Simulation summary

compound & space group & functional & result \\
\hline
monoclinic Cs$_3$Sr$_2$PaTe$_6$ & C2/m & r2SCAN+rVV10 & nearest-neighbour bond length d(Pa–Te) 3.03 angstrom; nearest-neighbour bond length d(Sr–Te) 3.32 angstrom; nearest-neighbour bond length d(Cs–Te) 3.75 angstrom \\
rhombohedral LaNiPt$_2$Al$_4$ & R-3m & r2SCAN meta-GGA & n(Pt 5d) per atom summed over filled states 9.0; platinum 5d band centre (filled states only, Fermi level at zero) -4.32 eV; n(Al 3p) per atom summed over filled states 2.2; aluminum 3p band centre (filled states only, Fermi level at zero) -3.95 eV \\
monoclinic Fe$_7$Si$_4$O$_{16}$ & P2$_1$/c & r2SCAN+U & formation enthalpy -2.25 eV/atom \\
monoclinic In$_5$Bi$_2$Te & Cm & r2SCAN+rVV10 & electric field gradient V$_{zz}$ at Bi 23.2 ×10²¹ V/m²; η$_Q$(Bi) 0.64; size of the Bi NMR quadrupolar coupling C$_Q$ 236 MHz; highest zero-field quadrupole resonance frequency of the Bi nuclei 38.0 MHz; electric field gradient V$_{zz}$ at Te -5.74 ×10²¹ V/m²; η$_Q$(Te) 0.18 \\
tetragonal ZrNbGe & I4/mmm & r2SCAN meta-GGA & CIELAB lightness L* 79; color coordinate a* 1; b* 5; colour coordinate C* (CIELAB) 5 \\
orthorhombic LaMgGa & Pnma & r2SCAN meta-GGA & unscreened Drude plasma frequency ħω_p 2.58 eV; lowest of the three principal unscreened plasma energies 2.44 eV; lowest bulk plasmon energy 12.28 eV; percentage of solar radiation absorbed by an opaque slab 42 %; luminous transmittance T$_{lum}$ for a 10 nm thin film 15 %; spectral width of the hyperbolic regime 0.00 eV \\
trigonal PuICl & P3m1 & r2SCAN+rVV10 & Im ε$_{inter}$ at ħω = 3 eV 0.99; Im ε$_{inter}$ at ħω = 5 eV 2.5 \\
monoclinic K$_2$Rh$_2$NpS$_6$ & C2/m & r2SCAN meta-GGA & formation enthalpy -1.24 eV/atom \\
tetragonal BiGaCrO$_6$ & P4$_2$nm & r2SCAN meta-GGA & hydrostatic pressure coefficient of the energy gap 3.1 meV/GPa; calculated volume deformation potential of the band gap a$_V$ -0.62 eV; calculated derivative of the smallest direct gap with respect to ln V -0.92 eV; d ln M/d ln V 0.40; bulk modulus B 202 GPa \\
In3PTe3 & Pmn21 & r2SCAN+rVV10 & E(VB) − E(VB−1) 0.01 eV \\
tetragonal YCo$_2$Ga$_2$ & P4/nmm & r2SCAN meta-GGA & optical reflectivity R at 450 nm 47 %; optical reflectivity R at 550 nm 57 %; optical reflectivity R at 633 nm 59 %; optical reflectivity R at 650 nm 61 % \\
Sc3NiC4 & Immm & r2SCAN meta-GGA & average net Bader charge per Sc atom 1.67 e; average net Bader charge per Ni atom 0.07 e; average net Bader charge per C atom -1.27 e \\
hexagonal CaLaRh$_4$Sn$_2$ & P-6m2 & r2SCAN meta-GGA & abs. cross section per particle volume (small sphere in water, 400–700 nm) 19 μm²/μm³; abs. cross section per particle volume (small sphere in water, 700–1350 nm) 5.8 μm²/μm³ \\
tetragonal Hf$_8$Ti$_2$FeSb$_5$ & I422 & r2SCAN meta-GGA & n(Hf 5d) per atom summed over filled states 3.3; hafnium 5d band centre (filled states only, Fermi level at zero) -2.02 eV; n(Ti 3d) per atom summed over filled states 3.0; titanium 3d band centre (filled states only, Fermi level at zero) -1.29 eV; n(Fe 3d) per atom summed over filled states 6.7; iron 3d band centre (filled states only, Fermi level at zero) -2.39 eV \\
monoclinic Au$_2$Al$_2$SeS$_3$ & C2 & r2SCAN meta-GGA & hole effective mass at 18° from the a axis 0.41 m_0; m$_h$* (∥ b) 1.3 m_0; effective hole mass along a direction tilted 18° from the normal to the a–b plane 2.4 m_0 \\
monoclinic BaSrGeSe$_4$ & P2$_1$/m & r2SCAN+rVV10 & m$_e$* (DOS) 1.3 m_0; effective DOS N$_c$ (T = 300 K) 3.6e+19 cm⁻³; energy separation to the next conduction band 0.20 eV; effective mass of a hole (m*$_h$) 0.61 m_0; hole DOS mass m$_{dh}$ 1.2 m_0; N$_V$ (300 K) 3.3e+19 cm⁻³ \\
monoclinic La$_5$YN$_5$ & C2/m & r2SCAN meta-GGA & incompressibility 105 GPa \\
monoclinic K$_2$VF$_6$ & C2/m & r2SCAN+U & Curie-Weiss temperature θ$_{CW}$ 0.22 K \\
tetragonal La$_2$CdSi$_2$ & P4/mbm & r2SCAN meta-GGA & electric field gradient V$_{zz}$ at Si -3.85 ×10²¹ V/m²; η$_Q$(Si) 0.10 \\
monoclinic Pb$_3$Cd$_2$O$_8$ & C2/m & r2SCAN meta-GGA & E(VB) − E(VB−1) 0.19 eV \\
cubic RhPdCuGe & F-43m & r2SCAN meta-GGA & optical reflectivity R at 450 nm 41 %; optical reflectivity R at 550 nm 53 %; optical reflectivity R at 633 nm 50 %; optical reflectivity R at 650 nm 50 % \\
MgPdZn2Ga & Cmcm & r2SCAN meta-GGA & calculated energy band gap 0.00 eV \\
tetragonal Hf$_3$TiO$_8$ & I-42m & r2SCAN meta-GGA & ab-plane hole mass 2.0 m_0; hole effective mass along [001] 2.5 m_0 \\
Ca5CuO6 & C2/m & r2SCAN meta-GGA & total magnetic moment per atom 0.00 μB per atom \\
monoclinic Pt$_2$IrSe$_6$ & C2/m & r2SCAN+rVV10 & unscreened Drude plasma frequency ħω_p 2.28 eV; lowest of the three principal unscreened plasma energies 1.41 eV; lowest bulk plasmon energy 0.95 eV; width of the transparent window on the high-energy side of the plasmon 0.00 eV; percentage of solar radiation absorbed by an opaque slab 58 %; luminous transmittance T$_{lum}$ for a 10 nm thin film 30 % \\
tetragonal Ni$_7$Si$_2$Sb & I4/mmm & r2SCAN meta-GGA & V/N 12.3 A^3/atom \\
tetragonal Ti$_2$Pt$_2$InSb & I-42d & r2SCAN meta-GGA & calculated energy band gap 0.92 eV \\
orthorhombic Sc$_3$Ni$_4$Ge$_2$Si$_2$ & Immm & r2SCAN meta-GGA & formation enthalpy -0.85 eV/atom \\
Fe7Sb10O18Cl8 & P-1 & r2SCAN+U+rVV10 & m$_h$* (17° from b*) 35 m_0 \\
hexagonal Nb$_4$AuGeC$_2$ & P-6m2 & r2SCAN meta-GGA & spectral width of the hyperbolic regime 0.00 eV; absorptive part ε$_2$ of the interband dielectric function averaged from 800 to 2500 nm 47 \\
tetragonal Zr$_6$In$_2$C & P4/mmm & r2SCAN meta-GGA & electric field gradient V$_{zz}$ at In -0.23 ×10²¹ V/m²; η$_Q$(In) 0.00; size of the In NMR quadrupolar coupling C$_Q$ 4.29 MHz; highest zero-field quadrupole resonance frequency of the In nuclei 0.716 MHz; electric field gradient V$_{zz}$ at C 0.23 ×10²¹ V/m²; η$_Q$(C) 0.00 \\
monoclinic La$_4$CoPd & C2/c & r2SCAN meta-GGA & n(Pd 4d) per atom summed over filled states 9.2; palladium 4d band centre (filled states only, Fermi level at zero) -3.60 eV \\